Simulation summary

When Mg₃Ga₂Al in Ibam, no. 72 is calculated with r2SCAN, the Drude plasma energy ħΩ_p is 5.42 eV, the √⟨v_F²⟩ is 9.01 ×10⁵ m/s, the product of electrical resistivity ρ and carrier mean free path λ is 15.8 ×10⁻¹⁶ Ω m², the minimum plasma frequency is 3.95 eV, the highest plasma frequency ωp in any direction is 6.21 eV and the ρλ along the most favorable axis is 12.9 ×10⁻¹⁶ Ω m².